DFT results

We ran hybrid DFT (HSE06) on C13H10CuN2O6 (P-1) and found that its size of the largest magnetic moment inside any copper atomic sphere is 0.73 Bohr magnetons.
We ran hybrid DFT (HSE06) on Na2TlMnI6 (R3) and found that its size of the largest magnetic moment inside any manganese atomic sphere is 4.57 Bohr magnetons and its size of the largest magnetic moment inside any thallium atomic sphere is 0.20 Bohr magnetons.